According to PBEsol on HSE06 geometries, interstitial H (charge +1; 2.0 Å into the amorphous SiO2 from the interface; nearest its centre are H at 0.0 Å, O at 1.0 Å and Si at 2.3 Å) in a stack of amorphous Hf0.5Zr0.5O2 on amorphous SiO2 (remark: atoms' shifts narrowly missed their lab check; one small model of the interface) has a defect-induced initial-state O 1s core-level shift for one atom 1.0 Å from the defect center of 2.55 eV, a defect-induced initial-state Si 2p core-level shift for one atom 2.3 Å from the defect center of 1.04 eV, an initial-state O 1s core-level shift (CLS) in binding energy due to the defect for a single atom at 2.7 Å from its centre (lower in value of 2 inequivalent sites there) of 0.47 eV, an initial-state contribution to the defect-induced O 1s binding-energy shift ΔEB of an individual atom 2.7 Å from the defect center (algebraically higher of 2 distinct shifts at that distance) of 0.65 eV, a defect-induced initial-state O 1s core-level shift for one atom 2.8 Å from the defect center of 0.47 eV and a defect-induced initial-state Hf 4f core-level shift for one atom 3.0 Å from the defect center of 0.62 eV.
At the PBEsol on r²SCAN geometries level, F on O's site (2.0 Å into the amorphous SiO2 from the electrode's outer plane; nearest its centre are F at 0.0 Å, Si at 1.6 Å and Ti at 2.2 Å) in a stack of amorphous SiO2 between TiN(001) electrodes with 1.7 more O per nm² (remark: atoms' shifts narrowly missed their lab check; one small model of the interface) shows an initial-state contribution to the defect-induced O 1s binding-energy shift ΔEB of an individual atom 2.7 Å from the defect center (algebraically higher of 2 distinct shifts at that distance) of 0.26 eV, a defect-induced initial-state N 1s core-level shift for one atom 2.9 Å from the defect center of 0.10 eV, a defect-induced initial-state O 1s core-level shift for one atom 2.9 Å from the defect center of -0.31 eV, a defect-induced initial-state O 1s core-level shift for one atom 3.1 Å from the defect center of -0.04 eV, a defect-induced initial-state Si 2p core-level shift for one atom 3.2 Å from the defect center of 0.18 eV and a defect-induced initial-state N 1s core-level shift for one atom 3.2 Å from the defect center of 0.07 eV.
At the PBEsol on HSE06 geometries level, an O vacancy (charge +1; spin moment 1 μB; 2.7 Å into the amorphous HfO2 from the SiO2/HfO2 interface nearest the channel's upper face; nearest its centre are Hf at 2.1 Å, Hf at 2.2 Å and O at 2.2 Å) in a stack of HfO2/SiO2 bilayer on (001) silicon (remark: atoms' shifts narrowly missed their lab check; one small model of the interface) shows an initial-state O 1s core-level shift (CLS) in binding energy due to the defect for a single atom at 3.4 Å from its centre (lower in value of 2 inequivalent sites there) of 0.05 eV, an initial-state contribution to the defect-induced O 1s binding-energy shift ΔEB of an individual atom 3.4 Å from the defect center (algebraically higher of 2 distinct shifts at that distance) of 0.32 eV, a defect-induced initial-state Hf 4f core-level shift for one atom 3.5 Å from the defect center of 0.15 eV, a defect-induced initial-state O 1s core-level shift for one atom 3.6 Å from the defect center of 0.14 eV and a defect-induced initial-state O 1s core-level shift for one atom 3.7 Å from the defect center of 0.16 eV.
According to PBEsol on HSE06 geometries, an O vacancy with added 2 H (charge +2; 1.4 Å into the amorphous InGaZn4O7 from the interface; nearest its centre are H at 1.2 Å, H at 1.7 Å and O at 2.0 Å) in a stack of non-crystalline HfO2 layer over a non-crystalline InGaZn4O7 underlayer (remark: atoms' shifts narrowly missed their lab check; one small model of the interface; includes a wider rearrangement of the stack; atoms move off their sites) has an initial-state O 1s core-level shift (CLS) in binding energy due to the defect for a single atom at 3.8 Å from its centre (lower in value of 2 inequivalent sites there) of 0.16 eV, an initial-state contribution to the defect-induced O 1s binding-energy shift ΔEB of an individual atom 3.8 Å from the defect center (algebraically higher of 2 distinct shifts at that distance) of 0.22 eV, a defect-induced initial-state Ga 2p core-level shift for one atom 4.0 Å from the defect center of 0.03 eV, a defect-induced initial-state Zn 2p core-level shift for one atom 4.0 Å from the defect center of 0.48 eV, a defect-induced initial-state Zn 2p core-level shift for one atom 4.2 Å from the defect center of 0.51 eV and an initial-state O 1s core-level shift (CLS) in binding energy due to the defect for a single atom at 4.2 Å from its centre (lower in value of 2 inequivalent sites there) of 0.13 eV.